4H-SiC:Ga (P63mc, 1.56% of C sites, [Ga] = 7.6×10²⁰ cm⁻³), ordered neutral h-site dopants, 4 Si neighbors, undoped-host lattice (r2SCAN), site sym. 3m, w/o SOC; TASK on r²SCAN geometries (remark: not checked against measurements; another form is close in energy, and other methods may prefer it); calculated mean energy of the minority-spin Ga p level in the gap (above the valence band edge): 1.19 eV; calculated bottom of the minority-spin Ga p level in the gap (above the valence band edge): 0.88 eV; calculated top of the minority-spin Ga p level in the gap (above the valence band edge): 1.55 eV; filling of the minority-spin Ga p level in the gap: 67 %; share on Ga of the minority-spin Ga p level in the gap: 31 %
4H polytype of SiC (P6₃mc) with gallium substituted for 6.25% of its carbon atoms (3.0×10²¹ dopants per cm³), ordered neutral h-site dopants, 4 Si neighbors, undoped-host lattice (r2SCAN), site sym. 3m, w/o SOC; LAK on r²SCAN geometries (remark: not checked against measurements; another form is close in energy, and other methods may prefer it; the valence band edge is ill-defined); calculated mean energy of the minority-spin Ga p level in the gap (above the valence band edge): 0.50 eV; calculated bottom of the minority-spin Ga p level in the gap (above the valence band edge): -0.54 eV; calculated top of the minority-spin Ga p level in the gap (above the valence band edge): 1.20 eV; filling of the minority-spin Ga p level in the gap: 100 %; share on Ga of the minority-spin Ga p level in the gap: 32 %